According to PBE0-D3(BJ) on r²SCAN+rVV10 geometries, the reaction Si-C + HBr → Si-Br + H-C of one molecule with one Si-C bond in amorphous SiOCN with 11 at.% H (Si40O40N18C10H14 model) (2.03 Å Si–C bond, the one site taken for a low TS, attacked Si neighbours 1 O, 1 N and 2 C, leaving C neighbours 4 Si, 99°, 115° and 116° to the bond) (remark: the glass is a bond-switching model; the highest of 2 saddles) has a calculated gap of the cell at Γ (at the transition state) of 5.38 eV.
At the hybrid DFT (HSE06) level, defect complex of Cu_In and H near the interface of amorphous HfO2 on amorphous In2O3 (within non-crystalline In2O3, 3.2 Å from interface no. 1) (remark: one site in one model; its depth differs with its charge) shows a net spin moment (charge state +1) of 0.00 μB.
At the r²SCAN+rVV10 level, the reaction O-H* + ZnMe2 → O-ZnMe* + CH4 (first ligand exchange) on (101) face of α-cristobalite (SiO2) bearing 4.9 single silanols (≡Si–OH) per square nanometre (calculated in a cell of 1.63 square nanometers) (remark: charges from the smooth valence density) shows a Bader charge of the reacting H atom at the transition state of 0.46 e, a Bader charge of the reacting Zn atom at the transition state of 1.01 e and a Bader charge of the reacting C atom at the transition state of -0.42 e.
At the LAK with a full core hole on r²SCAN geometries level, an O atom (neighbours Ga at 1.85 Å (which has 4 O), Ga at 2.04 Å (5 O), Ga at 2.19 Å (5 O), In at 2.19 Å (7 O)) in a-InGaZnO4 model prepared by cooling at 3 K/ps (quenched sample no. 7, free of defects, convolved with a 1 eV broadening function, energies calibrated on the observed peak of ZnO) (remark: such values missed their lab check; a learned potential made the glass) shows an onset of the O K-edge absorption (where the cross-section reaches 0.25 Mb) of 532.35 eV, a centroid of the O K-edge absorption (over 528 to 548 eV) of 538.97 eV, a peak energy of the O K-edge absorption (1st of 3 peaks) of 534.5 eV, a peak energy of the O K-edge absorption (2nd of 3 peaks) of 541.1 eV and a peak energy of the O K-edge absorption (3rd of 3 peaks) of 545.0 eV.